formula, system, functional, remark, "G_rel(TS1), separated-reactant reference, As–O formation and O–O cleavage, 25 °C [kJ mol⁻¹]", "ΔG of TS2 vs. separated reactants (In–O formation, 25 °C) [kJ mol⁻¹]", "Gibbs energy of the second intermediate relative to the separated reactants (with the bond whole and a new group other than water on the metal after the oxidant has split, 25 °C) [kJ/mol]"
"In-As bond oxidation by H2O2 + H3O⁺ (aqueous, In(OH)2(H2O)-AsH2 cluster as a model for InAs)", "3 additional explicit water molecules, 1 M preassociated etchant, stepwise oxidation", LC-ωPBE-D3(BJ)/SMD//B3LYP-D4, this method missed its lab check; includes the metal's uptake of water; the metal may hold too few waters, 67.3, -330.1, -342.8